Compound & System & Theory & Remark & Result \\
\hline
CH2CCHCCH* → CHCCHCCH* + H* on Ir(100) & - & harmonic transition-state theory on rev-vdW-DF2 & this method missed its lab check on barriers & log10(k1/s⁻¹), forward step, T = 200 °C 7.7; log10(k1/s⁻¹), forward step, T = 300 °C 8.6; log10(k1/s⁻¹), forward step, T = 400 °C 9.3; log10 of the reverse rate coefficient in s⁻¹ per surface site at 300 °C, for unit coverages of the reacting species 7.1; log10 of the reactive sticking coefficient at 300 °C 0.0 \\
the reaction NbBr5* → NbBr4* + Br* on Si-terminated NbSi2(10-12) precovered with 6.5 Br per nm² & 1.53 nm² cell & harmonic transition-state theory on optB88-vdW//rev-vdW-DF2 & the same calculation in rev-vdW-DF2 missed its lab check on clean surfaces' barriers; the surface itself rearranges; the barrier may be far too high, as the top wasn't joined to the reactant; no saddle, as the path falls straight to the products; may be too fast, as any rise to the separated fragments isn't counted & log10(k1/s⁻¹), forward step, T = 200 °C 7.6; log10(k1/s⁻¹), forward step, T = 300 °C 8.5; log10(k1/s⁻¹), forward step, T = 400 °C 9.1 \\